Computed values

- Ti3TaC2Si2 [Pmm2]: DFT-PBEsol atomic volume 13.5 Å^3/atom
- lanthanum magnesium nitride (La2MgN3) [Immm]: MACE-MPA-0 (machine-learned potential) frequency of the lowest Γ-point optical mode (negative values denote imaginary frequencies) -99.53 cm-1